Computed values

crystal; space group; system; functional; V/N [A^3/atom]
rhombohedral Ca2Rh3As; R-3m; -0.5% (0001) biaxial strain; HSE12s; 17.2
monoclinic GeSiO4; P21/c; -; r2SCAN+D3(BJ)-ATM; 8.5
tetragonal Y3PdCd2; P4/mmm; -; mBEEF; 24.5
orthorhombic AlBr2I; Cmcm; -; r2SCAN; 32.7